{"formula": "ilmenite-type CaSnO₃ (10-14) on top of CaHI (001), fit 2", "xc": "r2SCAN+rVV10", "work of separation [J/m²]": 0.287, "shortest distance across [Å]": 2.99, "interface dipole [eV]": 0.315}
{"formula": "ZnSiAs₂ (110) on top of Ge (110)", "xc": "r2SCAN+rVV10", "work of separation [J/m²]": 2.08, "shortest distance across [Å]": 2.39, "interface dipole [eV]": -0.0892}
{"formula": "TiC (100) on top of Au (100)", "xc": "r2SCAN+rVV10", "work of separation [J/m²]": 1.95, "shortest distance across [Å]": 2.21, "contact potential [eV]": -0.493}
{"formula": "Pm-3m SrTl(100) on Fm-3m NbN(100)", "xc": "r2SCAN+rVV10", "work of separation [J/m²]": 1.21, "shortest distance across [Å]": 2.61, "contact potential [eV]": 0.784}
{"formula": "bilayer Nb₂PdSe₆", "xc": "r2SCAN+rVV10", "remark": "this method failed a lab check: work of separation", "work of separation [J/m²]": 0.352}
{"formula": "Li (110) on top of Ac (111), fit 3", "xc": "r2SCAN+rVV10", "work of separation [J/m²]": 1.14, "shortest distance across [Å]": 3.25, "contact potential [eV]": 0.0975}
{"formula": "CoAl(110) on WC-ended W2C(110) (ζ-Fe2N structure)", "xc": "r2SCAN+rVV10", "work of separation [J/m²]": 3.83, "work of adhesion (at most twice the metal's surface energy) [J/m²]": 3.83, "contact angle [degrees]": 64.3, "spacing [Å]": 1.52}
{"formula": "cubic La (100) on top of Ba₂PdF₆ (100)", "xc": "r2SCAN+rVV10", "remark": "this method failed a lab check: work of separation", "work of separation [J/m²]": 5.92}
{"formula": "Fm-3m Ag(100) on Fm-3m NaF(100)", "xc": "r2SCAN+rVV10", "remark": "this method failed a lab check: work of separation", "work of separation [J/m²]": 0.355}
{"formula": "CuMnAs (001) on top of IrGe (001)", "xc": "r2SCAN+rVV10", "work of separation [J/m²]": 3.10, "shortest distance across [Å]": 2.35, "contact potential [eV]": -0.235}
{"formula": "Li₃TaO₄ (010) on top of BaSnO₃ (100), fit 2", "xc": "r2SCAN+rVV10", "work of separation [J/m²]": 1.99, "shortest distance across [Å]": 2.06, "interface dipole [eV]": -0.0373}
{"formula": "Pnma Pt3Ge2(100) on Cmcm NbB(010)", "xc": "r2SCAN+rVV10", "work of separation [J/m²]": 4.73, "shortest distance across [Å]": 2.33, "contact potential [eV]": 0.936}
{"formula": "In (001) on top of HfC (100)", "xc": "r2SCAN+rVV10", "work of separation [J/m²]": 1.60, "shortest distance across [Å]": 2.37, "contact potential [eV]": -0.248}
{"formula": "TeO₂ (101) on top of LaOBr (001)", "xc": "r2SCAN+rVV10", "work of separation [J/m²]": 0.245, "shortest distance across [Å]": 3.23, "interface dipole [eV]": -0.0739}
{"formula": "AgBr (100) on top of BaHfN₂ (001)", "xc": "r2SCAN+rVV10", "work of separation [J/m²]": 1.20, "shortest distance across [Å]": 2.26, "interface dipole [eV]": 4.13}
{"formula": "Pd (111)/MgAl₂O₄ (001) interface", "xc": "r2SCAN+rVV10", "remark": "this method failed a lab check: a work of adhesion's change between two substrates", "work of separation [J/m²]": 0.950, "work of adhesion (at most twice the metal's surface energy) [J/m²]": 0.953, "contact angle [degrees]": 120}